DFT results

At the HSE06-D3(BJ)//r2SCAN+rVV10 level, the etch step (*Si)GeI3 → *SiI + GeI2(g) (GeI2 leaving) on (111)-oriented silicon in which every top surface atom carries one H atom (lateral cell size: 1.15 nm²) (remark: its k-points omit Γ, so the gap may be too wide) shows a lowest unoccupied energy level of the slab relative to vacuum after the reaction step and removal of any gaseous product of -3.63 eV.